Relaxed structures from a DFT study of a Ge vacancy near the interface of pseudomorphic Ge on Si(001)

They can include metastable forms and reference structures, such as a clean host or a free molecule. Learned potentials proposed many of the starting structures, and made any amorphous part.

A periodic cell (Ge239Si240, charge -2), relaxed in HSE06:
479
Lattice="12.174 12.174 0 -12.174 12.174 0 0 0 33.8162" pbc="T T T"
Ge -0.606 1.827 0.711
Ge 3.043 3.046 0.703
Ge -1.82 5.473 0.713
Ge 1.818 6.706 0.695
Ge -6.699 7.9 0.696
Ge 5.48 7.926 0.697
Ge -3.037 9.121 0.695
Ge 0.601 10.353 0.713
Ge -7.915 11.563 0.704
Ge 4.256 11.571 0.714
Ge -4.262 12.781 0.703
Ge 7.914 12.783 0.713
Ge -0.613 14 0.711
Ge 3.041 15.217 0.713
Ge -5.478 16.438 0.704
Ge 6.699 16.43 0.714
Ge -1.829 17.657 0.714
Ge 1.825 18.873 0.715
Ge -3.043 21.301 0.715
Ge 0.61 22.518 0.714
Ge -1.202 3.651 2.187
Ge 2.427 4.882 2.155
Ge 6.092 6.104 2.157
Ge -2.434 7.301 2.174
Ge 1.215 8.525 2.174
Ge -7.311 9.723 2.156
Ge 4.87 9.744 2.175
Ge -3.646 10.945 2.155
Ge 8.527 10.958 2.179
Ge -12.166 12.176 2.176
Ge -0.017 12.176 2.187
Ge -8.513 13.395 2.168
Ge 3.644 13.394 2.187
Ge -4.88 14.606 2.168
Ge 7.311 14.607 2.187
Ge -1.227 15.825 2.176
Ge 2.428 17.043 2.179
Ge 6.085 18.257 2.175
Ge -2.439 19.477 2.191
Ge 1.22 20.698 2.191
Ge -3.028 3.039 3.648
Ge 0.632 4.26 3.649
Ge 4.253 5.511 3.594
Ge -4.26 6.689 3.636
Ge -0.61 7.913 3.637
Ge -9.122 9.141 3.649
Ge 3.041 9.137 3.636
Ge -5.472 10.315 3.594
Ge 6.699 10.347 3.638
Ge -1.851 11.567 3.649
Ge 10.358 11.566 3.639
Ge -10.336 12.787 3.634
Ge 1.809 12.788 3.648
Ge -6.696 14 3.64
Ge 5.478 14 3.645
Ge -3.057 15.214 3.634
Ge 0.597 16.435 3.639
Ge 4.255 17.654 3.638
Ge -4.271 18.86 3.649
Ge -0.609 20.087 3.654
Ge -6.074 12.127 5.047
Ge -7.319 15.873 5.047
Ge 1.27 2.436 5.114
Ge -3.652 4.866 5.103
Ge 0.008 6.09 5.102
Ge 3.656 7.314 5.095
Ge -4.875 8.513 5.095
Ge 7.311 8.524 5.105
Ge -1.227 9.737 5.102
Ge -9.703 10.984 5.112
Ge 2.433 10.96 5.103
Ge 6.101 12.174 5.104
Ge -2.489 13.391 5.115
Ge 9.775 13.391 5.112
Ge 1.18 14.61 5.113
Ge 4.854 15.826 5.105
Ge -3.69 17.017 5.112
Ge -0.026 18.246 5.114
Ge 3.644 19.476 5.105
Ge -1.193 21.928 5.114
Ge -0.557 1.832 6.571
Ge -1.822 5.479 6.563
Ge 1.84 6.685 6.566
Ge -6.708 7.926 6.566
Ge 5.489 7.9 6.566
Ge -3.059 9.142 6.567
Ge 0.603 10.348 6.563
Ge -7.869 11.617 6.575
Ge 4.269 11.565 6.562
Ge -4.337 12.799 6.579
Ge 7.938 12.786 6.563
Ge -0.662 13.994 6.571
Ge -9.057 15.202 6.579
Ge 3.017 15.215 6.563
Ge -5.523 16.384 6.575
Ge 6.686 16.436 6.562
Ge -1.868 17.629 6.571
Ge 1.806 18.867 6.563
Ge -3.025 21.307 6.563
Ge 0.649 22.546 6.571
Ge -1.192 3.658 8.025
Ge 2.493 4.871 8.027
Ge 6.047 6.057 8.027
Ge -2.451 7.305 8.019
Ge 1.232 8.521 8.019
Ge 4.906 9.744 8.02
Ge -7.266 9.769 8.027
Ge -3.712 10.955 8.027
Ge 8.617 10.984 8.027
Ge -11.946 12.249 8.044
Ge -0.027 12.169 8.025
Ge 3.643 13.39 8.021
Ge 7.312 14.611 8.021
Ge -1.447 15.752 8.044
Ge 2.338 17.017 8.027
Ge 6.049 18.257 8.02
Ge -2.447 19.471 8.027
Ge 1.228 20.704 8.027
Ge -7.99 13.563 8.065
Ge -5.403 14.438 8.066
Ge -3.029 3.049 9.477
Ge 0.65 4.256 9.474
Ge -4.291 6.708 9.485
Ge -0.609 7.913 9.479
Ge 3.072 9.118 9.484
Ge -9.111 9.158 9.472
Ge 6.757 10.359 9.475
Ge -1.869 11.57 9.474
Ge 10.494 11.611 9.469
Ge 1.809 12.778 9.477
Ge -10.01 12.895 9.482
Ge 5.477 14 9.476
Ge -3.383 15.106 9.483
Ge 0.461 16.39 9.469
Ge 4.198 17.641 9.475
Ge -4.282 18.843 9.472
Ge -0.609 20.087 9.474
Ge 4.307 5.354 9.566
Ge -5.526 10.472 9.566
Ge -6.229 12.568 10.712
Ge -7.163 15.432 10.711
Ge -3.655 4.876 10.933
Ge 0.016 6.082 10.932
Ge 3.675 7.263 10.918
Ge 7.315 8.511 10.933
Ge -4.893 8.563 10.919
Ge -1.235 9.745 10.932
Ge 2.436 10.95 10.933
Ge 6.104 12.175 10.934
Ge 9.785 13.401 10.933
Ge 1.17 14.6 10.933
Ge 4.851 15.826 10.934
Ge -0.038 18.247 10.935
Ge 3.64 19.49 10.933
Ge -1.181 21.927 10.935
Ge 1.325 2.464 10.956
Ge -9.643 10.996 10.956
Ge -2.544 13.363 10.956
Ge -3.75 17.005 10.957
Ge -0.546 1.832 12.377
Ge -1.819 5.479 12.392
Ge 1.844 6.693 12.399
Ge -6.699 7.923 12.398
Ge 5.48 7.904 12.398
Ge -3.063 9.134 12.399
Ge 0.6 10.348 12.392
Ge -7.774 11.602 12.37
Ge 4.267 11.565 12.392
Ge -4.406 12.729 12.366
Ge 7.941 12.784 12.386
Ge -0.673 13.995 12.377
Ge 3.013 15.217 12.387
Ge -8.986 15.272 12.366
Ge -5.619 16.398 12.37
Ge 6.688 16.436 12.392
Ge -1.876 17.624 12.376
Ge 1.808 18.865 12.384
Ge -3.027 21.31 12.384
Ge 0.657 22.551 12.376
Ge -1.191 3.649 13.844
Ge -0.028 12.177 13.844
Ge -8.515 13.394 13.829
Ge 3.643 13.393 13.847
Ge -4.878 14.607 13.829
Ge 7.312 14.608 13.847
Ge -2.444 19.468 13.842
Ge 1.225 20.707 13.842
Ge 2.462 4.859 13.852
Ge -6.091 6.092 13.852
Ge -2.435 7.307 13.851
Ge 1.216 8.52 13.851
Ge 4.872 9.735 13.852
Ge -7.299 9.759 13.855
Ge -3.681 10.967 13.853
Ge 8.53 10.954 13.853
Ge -12.152 12.18 13.856
Ge -1.241 15.821 13.856
Ge 2.425 17.047 13.853
Ge -6.094 18.242 13.856
Ge -3.028 3.043 15.302
Ge 0.628 4.266 15.312
Ge 4.259 5.494 15.333
Ge -4.26 6.694 15.315
Ge -0.61 7.913 15.316
Ge -9.122 9.133 15.31
Ge 3.041 9.133 15.315
Ge -5.478 10.333 15.333
Ge 6.698 10.347 15.313
Ge -1.847 11.561 15.312
Ge 10.359 11.567 15.308
Ge -10.323 12.791 15.312
Ge 1.809 12.784 15.302
Ge -6.696 14.001 15.306
Ge 5.477 14 15.305
Ge -3.07 15.21 15.312
Ge 0.595 16.434 15.308
Ge 4.257 17.654 15.313
Ge -4.271 18.869 15.31
Ge -0.61 20.087 15.295
Ge 1.222 2.435 16.779
Ge -3.646 4.865 16.774
Ge 0.003 6.086 16.78
Ge 3.649 7.314 16.793
Ge -4.868 8.513 16.793
Ge 7.306 8.521 16.781
Ge -1.222 9.741 16.78
Ge -9.738 10.957 16.778
Ge 2.427 10.961 16.774
Ge -6.09 12.177 16.779
Ge 6.085 12.175 16.776
Ge -2.441 13.392 16.779
Ge 9.743 13.391 16.775
Ge 1.212 14.61 16.775
Ge -7.303 15.824 16.779
Ge 4.87 15.826 16.776
Ge -3.655 17.044 16.778
Ge -0.003 18.265 16.773
Ge 3.649 19.48 16.781
Ge -1.216 21.91 16.773
Si -0.606 1.828 18.184
Si 3.046 3.047 18.187
Si -1.824 5.479 18.187
Si 1.823 6.7 18.193
Si -6.698 7.907 18.191
Si 5.479 7.92 18.191
Si -3.042 9.127 18.193
Si 9.132 9.133 18.184
Si 0.605 10.348 18.187
Si -7.912 11.564 18.186
Si 4.256 11.568 18.181
Si -4.265 12.78 18.187
Si 7.914 12.784 18.181
Si -0.613 13.999 18.184
Si 3.041 15.217 18.181
Si -5.481 16.437 18.186
Si 6.699 16.433 18.181
Si -1.829 17.655 18.181
Si 1.823 18.868 18.184
Si 0.61 22.52 18.181
Si -0.001 -0.001 19.536
Si -1.217 3.652 19.539
Si 2.435 4.871 19.541
Si 6.087 6.089 19.54
Si -2.434 7.302 19.544
Si 1.215 8.525 19.544
Si -7.306 9.738 19.54
Si 4.868 9.745 19.541
Si -3.654 10.956 19.541
Si 8.523 10.959 19.537
Si -0.002 12.175 19.539
Si -8.523 13.391 19.538
Si 3.65 13.393 19.537
Si -4.87 14.61 19.538
Si 7.305 14.608 19.537
Si -1.218 15.828 19.536
Si 2.432 17.042 19.537
Si 6.087 18.256 19.541
Si -2.435 19.48 19.538
Si 1.216 20.695 19.538
Si -3.044 3.044 20.898
Si 0.608 4.262 20.899
Si 4.26 5.48 20.9
Si -4.262 6.694 20.9
Si -0.61 7.913 20.903
Si 3.043 9.133 20.9
Si -5.48 10.347 20.899
Si 6.696 10.352 20.897
Si -1.827 11.565 20.899
Si 10.348 11.567 20.898
Si -10.349 12.782 20.897
Si 1.825 12.783 20.898
Si -6.696 14 20.897
Si 5.477 14 20.896
Si -3.044 15.219 20.897
Si 0.607 16.434 20.897
Si 4.259 17.649 20.897
Si -4.261 18.872 20.898
Si -0.61 20.087 20.898
Si 3.042 21.303 20.898
Si 1.217 2.434 22.256
Si -3.653 4.869 22.258
Si 0 6.087 22.259
Si 3.652 7.306 22.258
Si -4.872 8.521 22.258
Si 7.304 8.524 22.255
Si -1.219 9.74 22.259
Si -9.741 10.956 22.255
Si 2.434 10.958 22.258
Si -6.088 12.174 22.256
Si 6.087 12.176 22.256
Si -2.436 13.393 22.256
Si 9.739 13.392 22.256
Si 1.216 14.608 22.256
Si -7.305 15.827 22.256
Si 4.868 15.825 22.256
Si -3.652 17.045 22.255
Si -0.001 18.261 22.256
Si 3.651 19.477 22.255
Si -1.218 21.914 22.256
Si -0.609 1.827 23.615
Si 3.043 3.044 23.614
Si -1.827 5.478 23.615
Si 1.826 6.696 23.616
Si -6.698 7.912 23.615
Si 5.479 7.915 23.615
Si -3.046 9.131 23.616
Si 9.13 9.132 23.614
Si 0.608 10.348 23.615
Si -7.915 11.565 23.614
Si 4.261 11.566 23.614
Si -4.262 12.783 23.614
Si 7.913 12.784 23.614
Si -0.61 14 23.615
Si 3.042 15.217 23.614
Si -5.478 16.436 23.614
Si 6.694 16.435 23.614
Si -1.827 17.653 23.614
Si 1.825 18.869 23.614
Si 0.608 22.522 23.614
Si -0.001 0.001 24.972
Si -1.218 3.653 24.973
Si 2.435 4.869 24.973
Si -6.089 6.087 24.973
Si 6.088 6.088 24.972
Si -2.436 7.305 24.973
Si 1.217 8.522 24.973
Si -7.307 9.739 24.972
Si 4.87 9.74 24.973
Si -3.654 10.957 24.973
Si 8.521 10.958 24.972
Si -0.001 12.174 24.973
Si -8.523 13.391 24.972
Si 3.652 13.392 24.973
Si -4.87 14.609 24.972
Si 7.303 14.609 24.973
Si -1.218 15.826 24.972
Si 2.434 17.043 24.972
Si -2.435 19.479 24.972
Si 1.216 20.696 24.972
Si -3.044 3.044 26.33
Si 0.609 4.261 26.331
Si 4.262 5.479 26.33
Si -4.263 6.696 26.33
Si -0.61 7.913 26.33
Si -9.132 9.13 26.331
Si 3.044 9.131 26.33
Si -5.481 10.348 26.33
Si 6.696 10.349 26.331
Si -1.828 11.566 26.331
Si 10.347 11.566 26.331
Si -10.349 12.783 26.331
Si 1.825 12.782 26.33
Si -6.696 14 26.33
Si 5.477 14 26.331
Si -3.044 15.218 26.331
Si 0.608 16.435 26.331
Si 4.259 17.651 26.331
Si -4.261 18.871 26.331
Si -0.609 20.087 26.331
Si 1.217 2.435 27.689
Si -3.654 4.87 27.688
Si 0 6.087 27.688
Si 3.653 7.305 27.688
Si -4.872 8.522 27.688
Si 7.304 8.524 27.689
Si -1.219 9.739 27.688
Si -9.741 10.957 27.689
Si 2.435 10.957 27.688
Si -6.088 12.174 27.689
Si 6.087 12.175 27.689
Si -2.436 13.392 27.689
Si 9.739 13.393 27.688
Si 1.216 14.608 27.688
Si -7.304 15.826 27.689
Si 4.868 15.826 27.689
Si -3.652 17.044 27.689
Si 0 18.261 27.689
Si 3.651 19.477 27.689
Si -1.218 21.914 27.689
Si -0.61 1.826 29.047
Si 3.043 3.043 29.047
Si -1.827 5.478 29.045
Si 1.827 6.696 29.044
Si -6.697 7.911 29.047
Si 5.478 7.916 29.047
Si -3.046 9.131 29.044
Si 9.13 9.133 29.048
Si 0.608 10.349 29.045
Si -7.915 11.565 29.047
Si 4.26 11.567 29.047
Si -4.262 12.784 29.047
Si 7.913 12.785 29.047
Si -0.609 14.001 29.047
Si 3.042 15.216 29.047
Si -5.478 16.436 29.047
Si 6.695 16.434 29.047
Si -1.826 17.653 29.047
Si 1.825 18.868 29.048
Si 0.607 22.522 29.047
Si -1.219 3.652 30.404
Si 2.434 4.871 30.403
Si 6.087 6.089 30.404
Si -2.438 7.304 30.401
Si 1.218 8.522 30.401
Si -7.306 9.737 30.404
Si 4.869 9.742 30.406
Si -3.653 10.956 30.403
Si 8.523 10.96 30.406
Si -0.001 12.174 30.404
Si 12.172 12.173 30.406
Si -8.523 13.391 30.406
Si 3.651 13.391 30.407
Si -4.87 14.61 30.406
Si 7.304 14.609 30.407
Si -1.217 15.828 30.406
Si 2.432 17.04 30.406
Si 6.086 18.258 30.406
Si -2.434 19.48 30.405
Si 1.216 20.695 30.405
Si -3.043 3.043 31.766
Si 0.608 4.261 31.762
Si 4.26 5.481 31.761
Si -4.26 6.691 31.764
Si -0.61 7.913 31.755
Si 3.041 9.136 31.764
Si -5.479 10.345 31.761
Si 6.696 10.354 31.764
Si -1.827 11.565 31.762
Si 10.347 11.565 31.769
Si -10.35 12.781 31.764
Si 1.824 12.784 31.766
Si -6.696 14 31.764
Si 5.478 14 31.767
Si -3.043 15.22 31.764
Si 0.607 16.436 31.769
Si 4.259 17.646 31.764
Si -4.261 18.873 31.764
Si -0.609 20.087 31.767
Si 3.042 21.302 31.764
Si 1.217 2.436 33.116
Si -3.649 4.867 33.123
Si -0.005 6.09 33.11
Si 3.651 7.31 33.113
Si -4.87 8.517 33.113
Si 7.308 8.53 33.114
Si -1.214 9.737 33.11
Si -9.741 10.953 33.118
Si 2.43 10.96 33.123
Si -6.088 12.171 33.114
Si 6.085 12.177 33.123
Si -2.436 13.391 33.116
Si 9.74 13.393 33.122
Si 1.215 14.608 33.122
Si -7.305 15.83 33.114
Si 4.87 15.824 33.123
Si -3.652 17.047 33.118
Si -0.001 18.264 33.124
Si 3.647 19.471 33.114
Si -1.217 21.911 33.124
